Computed values

Within DFT-r2SCAN, the (N_O + N_O) complex in rhombohedral perovskite LaAlO3 (defect charge +1, C1 point symmetry) is found to have a length of the defect's N-N bond of 1.408 Å and a total spin moment m_spin of 1 Bohr magnetons. the reaction Ir(C2H4)2(acac)* → Ir(CH3C(O)CC(CH3)O)(C2H4)2* + H* on Ir(211) precovered with 4.4 Al per nm² (1.82 nm² cell, acac: acetylacetonate) was studied in r²SCAN+rVV10//rev-vdW-DF2 (remark: the same calculation in rev-vdW-DF2 missed its lab check on clean surfaces' barriers; the barrier may be far too high, as the path may not begin at the reactant's lowest pose; the clean surface's value is doubtful), where its transition-state destabilization relative to the clean surface, both energies referenced to the gas (positive = less stable) equals -0.59 eV. the reaction Ni(tmeda)Cl2* → Ni(tmeda)Cl* + Cl* on Ni/Si-terminated NiSi(010) (axes b < a < c) (tmeda: tetramethylethylenediamine) was studied in harmonic transition-state theory on RPBE//rev-vdW-DF2 (remark: may be bound too weakly, as this method favours another spin; the barrier may be too low, as DFT didn't follow the whole path; it probably has a faster way to split; may include a sideways shift of the top layer, which this method favours), where its 200 °C forward rate constant, log10(k/s⁻¹) equals 9.7, its 300 °C forward rate constant, log10(k/s⁻¹) equals 10.3, its 400 °C forward rate constant, log10(k/s⁻¹) equals 10.6, its log10 kb (s⁻¹ per site, unit coverages) at 300 °C equals 3.9 and its log10 of the reaction probability per incident gas molecule at 300 °C equals 0.0. Within DFT-r2SCAN, vacancy-mediated migration of beryllium in cubic ScAl (space group Pm-3m) (on the Al sublattice, in a pair with one Al vacancy) is found to have a net atomic charge of Be from Bader analysis, lowest-energy state of -1.20 e, a magnetic moment of Be in the lowest-energy state of 0 Bohr magnetons, a ΔV_rel (ground state) of -10.0 Å3, a shortest Be-Sc distance in the lowest-energy state of 2.79 Å and a shortest Be-Al distance in the lowest-energy state of 3.36 Å. Ca/Nb co-doped rocksalt GaN with 16.7% Ca and 8.33% Nb on the cation sites (cell and ions relaxed to zero stress, single Ga36Ca8Nb4N48 SQS cell) was studied in DFT-PBEsol (remark: not checked against measurements), where its a equals 4.429 Å. Within DFT-r2SCAN, Mg-substituted polar orthorhombic ZrO2 with Mg on 6.25% of cation sites and 3.12% of the O sites vacant to compensate it (Zr30Mg2O62 SQS (one configuration), (001) film strained biaxially by +2%, collective polarization reversal, anions crossing the cation planes, Pbcm-mediated) (remark: not checked against measurements; includes an atom's hop to another site) is found to have an energy barrier to polarisation reversal, ΔEb of 172.0 meV per formula unit, an energy of the switched state relative to the initial state, with the dopant sites unchanged of 21.5 meV per formula unit and a c-axis spontaneous polarization, half the polarization change on switching of 75.9 μC/cm². A Ga atom (bonded to 4 O; 3.74 Å from the defect) at interstitial H (charge +1; as a hydroxyl; nearest metals Ga at 2.5 Å, Ga at 2.5 Å, Ga at 2.8 Å, Ga at 2.9 Å and Ga at 3.2 Å) in Ga2O3 with an amorphous structure was studied in DFT-r2SCAN (remark: such values missed their lab check; a learned potential made the glass; includes a lasting rearrangement of the glass; the sign means little, as η is near 1), where its ⁷¹Ga C_Q equals 21.3 MHz and its electric-field-gradient (EFG) asymmetry η equals 0.99. gaseous MnBr(CO)3 (name: bromotricarbonylmanganese) was studied in binary-encounter-Bethe (BEB) theory on G0W0 levels//ωB97X-D3(BJ) (remark: not checked against measurements), where its total electron-impact ionization cross section at the peak equals 16.1 Å² and its electron impact energy at maximum σ_ion equals 91 eV. F on O's site next to F on O's site in cubic Y2O3 (space group Ia-3) (charge -1, spin 1/2, about C1 symmetry, nucleus: Y with 6 O at 2.24 to 2.37 Å, 3.74 Å from the atom with the most spin) was studied in r²SCAN on HSE06 geometries (remark: hardly checked against measurements for such a metal; the orbital term is left out, and may be large; the isotropic part lacks core polarization), where its ⁸⁹Y isotropic hyperfine coupling constant equals -14.0 MHz and its anisotropic ⁸⁹Y hyperfine parameter b (A∥ = a + 2b) equals -2.79 MHz. the SiH2(GeH3)-GeH3 + HOCl reaction in water (Si–Ge bond oxidation, cluster model of SiGe) (extra explicit H2O: 3, etchant: 1 mol/L, path: alternative to lowest found, mechanism: multistep oxidation) was studied in PBE0-D3(BJ)/SMD//B3LYP-D4 (remark: this method missed its lab check; only the oxidant's O transfer was searched, and its Cl transfer may be much faster; ωB97M-V's barriers for Ge and SiGe are far above those from measured etch rates), where its Gibbs free energy barrier at 25 °C (largest rise from the reactants or any preceding minimum) equals 95.9 kJ/mol. Within DD-r²SCAN, N on O's site next to Ta on Hf's site in monoclinic HfO2 (space group P21/c) (on the O site with 4 Hf neighbours at a mean 2.20 Å, net spin 0 μB at charge 0 and 1 μB at charge -1) (remark: such values missed their lab check) is found to have a reorganisation energy λ for q = 0, starting at the q = -1 equilibrium geometry of 0.91 eV, a Huang-Rhys parameter for charge state 0, from the relaxed geometry of charge state -1 of 16, a 1D effective phonon energy ħΩ, charge 0, 0/-1 CCD of 50 meV, a reorganisation energy λ for q = -1, starting at the q = 0 equilibrium geometry of 0.86 eV, a Huang-Rhys parameter for charge state -1, from the relaxed geometry of charge state 0 of 16 and a 1D effective phonon energy ħΩ, charge -1, 0/-1 CCD of 47 meV. Within rev-vdW-DF2, Ru(hfac)2(CO)2 adsorbed on Ru(0001) precovered with 23.9 B per nm² (1.59 nm² cell, hfac: hexafluoroacetylacetonate) (remark: the search may have missed a lower arrangement of the layer) is found to have a maximum C-F bond length within the adsorbate of 1.37 Å. Within DFT-r2SCAN, an In atom (neighbours O at 2.01, 2.05, 2.09 and 2.09 Å; nearest metal In at 3.27 Å; 6.77 Å from the defect) at an O vacancy holding one H (charge 0; as H on metal; the missing O was bonded to 2 In and 1 Ga; nearest metals Ga at 2.1 Å, In at 2.4 Å, In at 2.8 Å, In at 3.2 Å and In at 3.5 Å) in amorphous In-Ga-Zn-O (In:Ga:Zn = 10:1:1) (remark: not checked against measurements; a learned potential made the glass; it may ionize in a larger cell; this method's Ga and In couplings were 30 to 70% too small in two measured radicals; the isotropic part lacks core polarization; this form is never the stable one in HSE06) is found to have a ¹¹⁵In hyperfine tensor average (Axx + Ayy + Azz)/3 of 172 MHz, a principal ¹¹⁵In hyperfine coupling constant of least magnitude of 167 MHz, a ¹¹⁵In HFCC (intermediate-magnitude principal component) of 168 MHz and a largest-magnitude principal value of the ¹¹⁵In hyperfine tensor of 181 MHz. Within DFT-r2SCAN, an In atom (bonded to 6 O; 3.61 Å from the defect) at an O vacancy with one H 3.1 Å away (charge -1; as H on metal; the missing O was bonded to 3 Ga; the metals nearest to the vacant site are Ga at 1.6 Å, Ga at 2.3 Å, Ga at 2.6 Å, Ga at 3.0 Å and Zn at 3.2 Å) in amorphous In-Ga-Zn-O (In:Ga:Zn = 1:4:1) (remark: such values missed their lab check, which had only other elements; a learned potential made the glass; it may ionize in a larger cell; metals trap two of the electrons, and in HSE06 such forms are almost never as stable as charge +1; includes a lasting rearrangement of the glass; the sign means little, as η is near 1) is found to have a ¹¹⁵In quadrupolar coupling constant C_Q of -135 MHz and an electric-field-gradient (EFG) asymmetry η of 0.93. the TaC(100)-supported Re_2 cluster (bare support) (lowest total energy among the structures sampled, no cluster-surface reaction) was studied in r²SCAN+rVV10 (remark: this method missed its lab check), where its energy per atom to break the cluster up completely into isolated adatoms on the surface equals 1.01 eV, its energy required to detach a single atom from the cluster onto the bare surface as an isolated adatom equals 2.01 eV, its ΔE per atom relative to bulk metal equals 2.63 eV and its binding energy per atom relative to free atoms (positive = bound) equals 5.33 eV. Within PBEsol on r²SCAN geometries, dissolved Os in ZrN (space group Fm-3m) (rich limits set by the pure elements or spontaneous vacancies, ignoring other compounds) (remark: the same calculation in r2SCAN missed its lab check; this route is in doubt) is found to have a Zr-rich equilibrium activation enthalpy of diffusion via V_Zr, with its most stable site as the zero of energy of 6.50 eV and an activation energy for Zr-vacancy-mediated diffusion at equilibrium under N-rich conditions, referenced to the most stable site of 2.86 eV.